Compound, Space group, Case, Functional, Remark, Result
Cu2HgSnS2Se2, C2, "neutral mercury vacancy (V_Hg), 32-atom cell, chemical potentials of the pure elements", DFT (PBEsol), -, E_form 1.08 eV
Sc2Ir6B, Fm-3m, "(111) slab, 13.8-Å-thick slab", HSE12s, doubtful: it includes the strain energy of another functional's geometry, surface energy γ 2.77 J m-2
Sc3CoAl3Sn2, P-62m, "(10-10) slab, 6.0-Å-thick slab", DFT (r2SCAN), -, surface energy γ 1.13 J m-2
Ba2Zn4Ga3Si, P-4m2, "neutral gallium vacancy (V_Ga) (5-fold site), 30-atom cell, chemical potentials of the pure elements", optB88-vdW, doubtful: it includes the strain energy of another functional's geometry, E_form 1.60 eV
Ti2Pt2SSe7, P3m1, "antimony substitutional on selenium (Sb_Se) (site 6 of 7), substitution level 1/21", r²SCAN+SOC, doubtful: it includes the strain energy of another functional's geometry, energy of substitution 1.93 eV
Sc2InAlN4, P4mm, "calcium substitutional on scandium (Ca_Sc) (site 2 of 2), substitution level 1/8", hybrid DFT (HSE06), -, calculated widest gap in the density of states around EF 1.557 eV; calculated energy of the lowest unoccupied state relative to the highest occupied state 0.000 eV
SrEuAg2Cu2Ge4, C222, -, MACE-MPA-0 (machine-learned potential), -, B0 65 GPa
Zr2TaSe6, C2/m, "two-dimensional crystal, 1-layer-thick film", DFT (r2SCAN), doubtful: it includes the strain energy of another functional's geometry, formation energy -1.31 eV atom⁻¹
silica, P1, "neutral oxygen vacancy (V_O) (site 2 of 8), in the oxygen-rich limit, using a cell of 24 atoms", WC, doubtful: it includes the strain energy of another functional's geometry, E_form 5.54 eV
thorium monocarbide, -, "(001) slab, film thickness ~8 Å", DFT (r2SCAN), -, N(E) within ~0.2 eV of EF 0.328 states/eV per atom
Mn3Co4Pt, P-4m2, "palladium substitutional on cobalt (Pd_Co) (site 3 of 3), substitution level 1/16", DFT (r2SCAN), doubtful: two programs disagree under PBEsol, energy of substitution -2.06 eV
antimony sulfide, P-1, -, rVV10, doubtful, CBM effective mass 0.55 m_0
YNb2Pd9, I4/mmm, "neutral palladium vacancy (V_Pd) (site 4 of 4), 24-atom cell, chemical potentials of the pure elements", DFT (r2SCAN), -, E_form 1.98 eV
MgHf2C, P63/mmc, "silver substitutional on magnesium (Ag_Mg), substitution level 1/8", DFT (r2SCAN), -, N(E) within ~0.4 eV of EF 0.593 states/eV per atom
Ir3Co, R-3m, "(11-20) slab, 8.0-Å-thick slab", BEEF-vdW, -, N(E) within ~0.2 eV of EF 1.338 states/eV per atom; spin polarization P close to the Fermi level -10.92 %; maximum local spin moment 1.841 μB
NbW5Mo4, P4/mmm, "(110) slab, 8.9-Å-thick slab", r²SCAN+SOC, -, workfunction 4.74 eV
MgHfNi4, F-43m, "neutral H interstitial, 24-atom cell, from the pure elements", DFT (PBEsol), -, E_form 0.23 eV
BeCdSe2, Pmn21, "(100) slab, 7.8-Å-thick slab", hybrid DFT (HSE06), -, CBM depth below vacuum 3.38 eV
Sc2PTe2, -, sheet, hybrid DFT (HSE06), doubtful, workfunction 5.74 eV
Sc2V3O8, C2/m, "chlorine substitutional on oxygen (Cl_O) (next to 1 Sc and 2 V), substitution level 1/16", DFT (r2SCAN), -, length of lattice vector a 10.93 angstrom; b-axis length 5.905 angstrom; unit-cell edge length c 4.934 angstrom; mean dopant-site bond length (CN = 3) 2.378 angstrom; relative change in volume per atom 4.037 %
Ta2NbSi2, P4/mbm, -, DFT (r2SCAN), -, N(E) within ~0.2 eV of EF 0.566 states/eV per atom
copper indium telluride, R3m, -, rev-vdW-DF2, -, N(E) within ~0.4 eV of EF 0.179 states/eV per atom
TaVB3, Cmcm, "neutral boron-on-vanadium antisite (B_V), supercell of 50 atoms", hybrid DFT (HSE06), -, N(E) within ~0.4 eV of EF 0.238 states/eV per atom
TiNbVSn, F-43m, -, DFT (PBEsol), without LO-TO splitting, highest optical phonon frequency at Γ 267 cm⁻¹
PtMn, P4/mmm, "Ta substituting for Mn, 1 in 16", DFT (PBEsol), "doubtful: the run may have ended in a false, metastable or unconverged electronic or spin state", N(E) within ~0.4 eV of EF 0.588 states/eV per atom
β-NbPt3, -, "manganese substitutional on platinum (Mn_Pt) (site 1 of 4), 4.17% Mn-doped", DFT (r2SCAN), -, length of lattice vector a 4.886 angstrom; b-axis length 5.567 angstrom; unit-cell edge length c 9.346 angstrom; mean dopant-site bond length (CN = 12) 2.787 angstrom; relative change in volume per atom -0.078 %
Rb2AuCl, R-3m, -, PET-MAD-S 1.6 (machine-learned potential), -, elastic tensor component C44 11.97 GPa; Hill-averaged Poisson ratio 0.267; longitudinal sound velocity vl (polycrystalline) 2.290 km s⁻¹; transverse wave speed cT in a polycrystalline solid 1.292 km s⁻¹; Debye temperature ΘD from the average sound velocity 126.6 K
BiGaO3, R-3, "(11-20) slab, 10.3-Å-thick slab", hybrid DFT (HSE06), -, ionisation energy 6.82 eV
Zr3N2, Immm, -, TM, doubtful: it includes the strain energy of another functional's geometry, formation energy -1.57 eV atom⁻¹
ordered Sn0.5Ge0.5Se, P21/m, "two-dimensional crystal, 1-layer-thick film", HISS, -, ionisation energy 5.07 eV
MgSc2SnO6, P-3m1, "(10-10) slab, 8.7-Å-thick slab", DFT (PBEsol), -, ionisation energy 5.38 eV
CeSiO4, I41/amd, "(110) surface, 9.9 Å film", DFT (PBEsol), -, surface energy γ 0.96 J m-2